Calculated properties

[HSE06] hexagonal GaO (P6_3mc, hexagonal) (remark: doubtful: it includes the strain energy of another functional's geometry): relative total energy (Immm phase taken as zero) = 672.7 meV/atom
[HSE06] monoclinic LaO2 (C2/m, monoclinic) (remark: doubtful: it includes the strain energy of another functional's geometry): relative total energy (Immm phase taken as zero) = -75.34 meV/atom